DFT results

With SCAN, we obtain for hcp Ni a magnetic moment of 0.7 μB per atom. When Ni (Fm-3m) is measured, the saturation moment per atom is 0.606 μB (at absolute zero).